Simulation summary

| Compound | System | Theory | Remark | Core-level Zn 2p3/2 binding energy (from the vacuum level of the adsorbate-free surface, calibrated to one measured line) [eV] |
|---|---|---|---|---|
| hydroxylated wurtzite ZnO(0001), with 5.6 bridging OH per nm² | surface Zn atom (bonded to 3 O, and to Cl of the adsorbate; 1.3 Å below the adsorbate-free surface's top heavy atom) beside intact adsorbed AlCl3, coverage 0.92 per nm² | r2SCAN ΔSCF on r2SCAN+rVV10 geometries | its lab check passed, but had no case like this; the slab has an unscreened polarization field; partly dissociated, with a bond stretched by over 18%; the slab's own field lowers the top's lines by roughly 0.2 eV against the substrate's; its calibration, in a metal, may not carry over; at best metastable, as a reacted form is lower; a bond of the surface opens | 1024.61 |